Computed values

Calculations on tetragonal LaAlY$_{2}$Ag$_{4}$ (P4/nmm) (2:2 superlattice) with DFT (PBEsol) yield a cell volume per atom of 21.9 Å3/atom.

Calculations on orthorhombic In$_{2}$Al$_{2}$PNSb$_{2}$ (Pmm2) (1:1 superlattice) with r²SCAN+rVV10 yield a calculated band gap E$_{g}$ of 0.00 eV.

Calculations on tetragonal KAgBr$_{2}$ (P4/mmm) (1:1 superlattice) with DFT (PBEsol) yield a conduction-band effective mass of 0.23 mₑ.

With MACE-MPA-0 (machine-learned potential), we obtain for hexagonal NpAl$_{2}$ (P6/mmm) a bulk elastic modulus of 53 GPa.

With HSE06 hybrid DFT, we obtain for trigonal Nb$_{6}$TeS (P-3) (3:3 superlattice) a cell volume per atom of 16.9 Å3/atom.

Calculations on hexagonal Sc$_{2}$Cu$_{4}$Al$_{3}$Ga$_{3}$ (P6/mmm) (1:1 superlattice) with r2SCAN meta-GGA yield a volumetric mass density of 5.681 g/cm³, an average nearest-neighbour interatomic distance of 2.576 Å, a unit-cell parameter a of 5.176 Å, a lattice constant c of 7.989 Å, a mean interatomic distance between aluminum and its 8 nearest neighbouring atoms of 2.540 Å and a mean interatomic distance between gallium and its 8 nearest neighbouring atoms of 2.542 Å.

With HSE06 hybrid DFT, we obtain for Hf2Ru2SiGe (P-6m2) (1 + 1 superlattice) a calculated band gap E$_{g}$ of 0.00 eV.

With r²SCAN0, we obtain for tetragonal Hg$_{2}$SeS (P-4m2) (1:1 superlattice) a cell volume per atom of 27.2 Å3/atom.

Calculations on tetragonal Fe$_{6}$Sc$_{2}$N (P4/mmm) with DFT (PBEsol) yield a mean density of states in a window of roughly ±0.4 eV centred on E$_{F}$ of 0.839 states/eV per atom, a spin polarization P close to the Fermi level of -32.47 % and a largest single-site spin moment (m$_{max}$) of 2.004 μ_B.

With PET-OMat-S (machine-learned potential), we obtain for tetragonal Co$_{2}$Al$_{2}$SiGe (P4/nmm) (2:2 superlattice) a C44 of 61.11 GPa, a Poisson's ratio (Hill) of 0.280, a longitudinal wave velocity of the polycrystalline aggregate of 6.455 km/s, a polycrystalline transverse sound velocity of 3.568 km/s and a Debye temperature from elastic wave velocities of 493.0 K.

Calculations on tetragonal Ba$_{8}$PbGeP$_{2}$ (P4/mmm) (1:1 superlattice) with HSEsol yield a calculated band gap E$_{g}$ of 0.00 eV.

With r²SCAN-L, we obtain for tetragonal TiNi$_{2}$SiGe (P4/mmm) (2:2 superlattice) a mean density of states in a window of roughly ±0.4 eV centred on E$_{F}$ of 0.737 states/eV per atom.

Calculations on tetragonal FeCo$_{4}$ZnGa$_{2}$ (P4/mmm) with HSE06 hybrid DFT yield a calculated band gap E$_{g}$ of 0.00 eV.

Calculations on orthorhombic CsRb$_{3}$Pt$_{2}$Bi$_{2}$Sb$_{2}$ (Amm2) (1:1 superlattice) with r2SCAN meta-GGA yield a cell volume per atom of 38.1 Å3/atom.

Calculations on hexagonal Zr$_{2}$Mn$_{2}$GaGeC$_{2}$ (P-6m2) (1:1 superlattice) with PET-OMat-S (machine-learned potential) yield a bulk elastic modulus of 135 GPa.

With MACE-MPA-0 (machine-learned potential), we obtain for hexagonal CeAuSi (P6$_{3}$mc) a C44 of 40.39 GPa, a highest Γ-point phonon frequency of the simulation cell of 276.2 cm^-1, a Poisson's ratio (Hill) of 0.264, a longitudinal wave velocity of the polycrystalline aggregate of 3.731 km/s, a polycrystalline transverse sound velocity of 2.113 km/s and a Debye temperature from elastic wave velocities of 249.8 K.

Calculations on tetragonal Nb$_{2}$Co$_{2}$Ga (P4/mbm) with r2SCAN meta-GGA yield a cell volume per atom of 14.2 Å3/atom.

With LAK, we obtain for trigonal Hf$_{2}$Ni$_{3}$CuGa$_{2}$ (P3m1) (remark: doubtful: it includes the strain energy of another functional's geometry) a heat of formation of -0.47 eV atom⁻¹.

Calculations on orthorhombic ScNbO$_{4}$ (P2$_{1}$2$_{1}$2) with WC (remark: doubtful: it includes the strain energy of another functional's geometry) yield a heat of formation of -3.20 eV atom⁻¹.

Calculations on tetragonal CoSiGe (P4/nbm) (2:2 superlattice) with r2SCAN meta-GGA yield a heat of formation of -0.07 eV atom⁻¹.

Calculations on rhombohedral BaSrGaNbO$_{6}$ (R-3m) (2:2 superlattice) with HSE06 hybrid DFT yield a volumetric mass density of 6.357 g/cm³, an average nearest-neighbour interatomic distance of 2.144 Å, a unit-cell parameter a of 5.634 Å, a lattice constant c of 27.57 Å, a mean interatomic distance between barium and its 12 nearest neighbouring atoms of 2.829 Å and a mean interatomic distance between strontium and its 12 nearest neighbouring atoms of 2.803 Å.

Calculations on monoclinic ScGaInAlN$_{4}$ (Pm) (1:1 superlattice) with r2SCAN meta-GGA yield an optical reflectivity at a wavelength of 589 nm of 19.18 %, a refractive index at a wavelength of 589 nm of 2.559, an imaginary refractive index (589 nm) of 0.006, a refractive index at a wavelength of 193 nm of 2.300 and an imaginary refractive index (193 nm) of 1.651.

With r2SCAN meta-GGA, we obtain for rhombohedral Sr$_{3}$Pb$_{3}$Sn$_{2}$O$_{2}$ (R-3m) (1:1 superlattice) a cell volume per atom of 26.5 Å3/atom.

Calculations on cubic Ti$_{2}$RuIr (Fm-3m) with PBEsol+DMFT yield a max. long-lived d moment (PM state) of 0.159 μ_B, a max. d-shell μ$_{inst}$ of 1.572 μ_B and a quasiparticle mass renormalization of 1.147.

Calculations on tetragonal Y$_{2}$Co$_{3}$RuSi$_{4}$ (P-4m2) with r2SCAN meta-GGA yield a mean density of states in a window of roughly ±0.4 eV centred on E$_{F}$ of 0.487 states/eV per atom and a spin polarization P close to the Fermi level of 16.43 %.

With MACE-MPA-0 (machine-learned potential), we obtain for Ni2Zn2Ge (P-3m1) a heat of formation of -0.23 eV atom⁻¹.

With PBE0@PBE, we obtain for hexagonal NaBC (P6$_{3}$/mmc) a calculated band gap E$_{g}$ of 2.44 eV.

With r2SCAN meta-GGA, we obtain for hexagonal Ti$_{6}$HfAl (P-6m2) (1:1 superlattice) a heat of formation of -0.08 eV atom⁻¹.

With DFT-LDA, we obtain for monoclinic SrNiSn (C2/m) a mean density of states in a window of roughly ±0.4 eV centred on E$_{F}$ of 0.552 states/eV per atom.

Calculations on Co2LiGe (Fm-3m) with PBEsol+DMFT yield a max. long-lived d moment (PM state) of 0.155 μ_B, a max. d-shell μ$_{inst}$ of 1.363 μ_B and a quasiparticle mass renormalization of 1.474.

With DFT-LDA, we obtain for orthorhombic Zr$_{8}$Rh$_{2}$CuAg (Pmmm) (1:1 superlattice) a mean density of states in a window of roughly ±0.4 eV centred on E$_{F}$ of 0.689 states/eV per atom.

With N12, we obtain for monoclinic MgZnPN$_{3}$ (Cm) (2:2 superlattice) a hole effective mass (harmonic mean over directions) of 2.256 mₑ.